First-principles data

AlB2C (No. 12) (no spin) was studied in r²SCAN, where its energy of formation equals 0.34 eV per atom.
Within HSE06, defect chalcopyrite CdAl2S4 (I-4) is found to have a calculated band gap of 3.94 eV. Measurements on it find a band gap of 4.2 eV (tetragonal, approximate).
LiSrH2I (No. 63) was studied in r²SCAN, where its volume equals 20.1 Å³ per atom.
Within HSE06, dipotassium diselenide (No. 189) is found to have a calculated least direct gap of 2.22 eV.